Calculated properties

Calculations on CdCo2O4 (#59) with PET-MAD-S 1.6 (machine-learned potential) yield an atomic volume of 10.6 A^3/atom.
Calculations on ordered W0.25Mo0.75Co (#187) with MACE-MPA-0 (machine-learned potential) yield a compression modulus of 244 GPa.